Computed values

At the GGA-PBEsol level, ordered Ba0.5Sr0.5TiO3 [I4mm] (uniaxial [100] strain of +2%, laterally clamped) (remark: doubtful) shows a hole conductivity effective mass (directional harmonic mean) of 1.173 m_0.
At the LDA level, AlLaCaO4 [I4mm] shows a theoretical energy band gap of 2.89 eV.
According to GGA-PBEsol, A-type Y2O3 ((10-10) biaxial strain, ε = -1%) has a strain energy per atom of 1.276 meV/atom and an average in-plane normal stress (+ tensile, − compressive) of -1.391 GPa.
According to PET-OMat-S+D3(BJ) (machine-learned potential), CaCH2O3Cl [C2/m] ((001)-plane biaxial strain: -1.5%, cell clamped out of plane) has a strain energy per atom of 2.857 meV/atom and an average in-plane normal stress (+ tensile, − compressive) of -2.719 GPa.